Simulation summary

Calculations on the Al self-interstitial (Al_{i}) in 2H delafossite AgAlO2 (in equilibrium with the host's decomposition products) with r²SCAN with HSE06 band edges (remark: further charges may be stable) yield a formation energy (charge +3, Fermi level at VBM) of 4.31 eV, a formation energy (charge +2, Fermi level at VBM) of 5.22 eV and a formation energy (charge +1, Fermi level at VBM) of 6.60 eV.